First-principles data

Ga2AlSb2As in Cm was studied in DFT (PBEsol), where its mass per unit volume equals 5.029 g/cm3, its avg. NN distance r<sub>NN</sub> equals 2.538 angstrom, its lattice constant a equals 18.35 angstrom, its cell parameter along the b axis equals 4.234 angstrom, its c-axis lattice parameter equals 8.473 angstrom and its lattice parameter β (conventional cell) equals 103.4 degrees.